First-principles data

r2SCAN+rVV10//rev-vdW-DF2 predicts that a (100) slab of nickel disilicide (NiSi2) [No. 225] (outer planes as cut: Si2/Ni/Si2/Ni at depths of 0.0/1.4/2.7/4.1 Å) (remark: not checked against measurements) has a work function of 4.93 eV. Measurements on NiSi2 (Fm-3m) find a work function of 5.03 eV.

rev-vdW-DF2 gives a (111) slab of cobalt disilicide (CoSi2) [No. 225] (outer planes as cut: Si/Si/Co/Si at depths of 0.0/1.5/2.3/3.1 Å) (remark: not checked against measurements) a work function of 5.57 eV. When CoSi2 (Fm-3m) is measured, the work function is 4.4 eV (approximate mid-value of reported values).

r²SCAN predicts that cleavage through a sheet of interstitial H in the (0001) plane of Ru [P63/mmc] (31.58 H per nm² or 2 per primitive cell of the plane, neutral cell, cut between atomic planes 2.13 Å apart, with H on the relaxed surface after cleaving) has a work function (of the face with H) of 5.02 eV.

RPBE on rescaled PBEsol geometries gives the (3 -1 1) surface of RuAl [Pm-3m] (unreconstructed, vicinal to Al-ended (100), second lowest-energy edge termination in PBEsol at midway chemical potentials, whose least coordinated atom is Al with 4 neighbours, with 1 more Al atom per period than the crystal and its terraces would have) (remark: not checked against measurements) a work function of 3.87 eV.